First-principles data

ZnAg2O2 (C2/c, #15) | strained cells' stresses (r2SCAN) | longitudinal modulus M passed to AMSET 88 GPa
TiMnBi2O6 (R3, #146) | r2SCAN+U | calculated energy gap 2.4 eV
Cr3CN2 (P-6m2, #187) | r2SCAN | crystal density 6.76 g/cm^3 | cohesive energy 4.96 eV per atom | DOS(E_F) 0.356 per eV per atom
ScCsSe2 (R-3m, #166), temperature: 600, bands: hse06, doping: 21 | Boltzmann transport at a constant relaxation time (r2SCAN's bands fitted to HSE06's, with spin-orbit coupling) | p-type Seebeck coefficient S (CRTA, p = 10²¹ cm⁻³, T = 600 K) 62 μV/K | hole conductivity effective mass at p = 10²¹ cm⁻³ and 600 K 1.15 m0 | N_v*K* at 600 K for a hole density of 10²¹ cm⁻³ 0.9 | (S²σ)_max for hole doping (CRTA, τ = 10 fs, T = 600 K) 12.8 μW/(cm K²) | (S²σ)_max for hole doping along the highest-PF axis (CRTA, τ = 10 fs, T = 600 K) 17.9 μW/(cm K²) | p-type power factor anisotropy at 600 K (best-axis peak over worst-axis value at the same doping) 6.9
Ir2RhNi2 (Cmcm, #63) | r2SCAN | elastic shear modulus 96 GPa | Young's modulus 257 GPa
Os2FeSrBa4O12 (P4, #75) | r2SCAN+U | elastic shear modulus 59 GPa | Young's modulus 150 GPa
Nb2Ti (P21/m, #11) | r2SCAN+rVV10 | crystal density 7.37 g/cm^3 | decomposition energy (negative if stable) 13 meV/atom | cohesive energy 6.14 eV per atom | DOS(E_F) 1.29 per eV per atom
TaOCl3 (P63/m) | r2SCAN+rVV10 | enthalpy of formation -2.0 eV per atom [experiment: TaOCl3 (phase not stated): formation enthalpy = -213.3 kcal/mol (298 K)]
Nb3YO6(11-21) surface (P6322, #182) | r2SCAN (remark: may be polar) | surface energy σ 2.0 J m-2
copper tantalum telluride (Cu3TaTe4) (I-4c2, #120) | r2SCAN | net spin moment 0.0 μB/atom
Al3TlTe5 (P213, #198) | r2SCAN | crystal density 5.24 g/cm^3 | decomposition energy (negative if stable) 68 meV/atom | cohesive energy 3.19 eV per atom
Ta4C3SCl (R3m, #160) | PBEsol | net spin moment 0.0 μB/atom